Calculated properties

1. orthorhombic AlIn3NPAs2 (Pmm2, No. 25): GAM formation energy referenced to the Pmm2 phases of In4NPAs2 and Al4NPAs2 18.32 meV per atom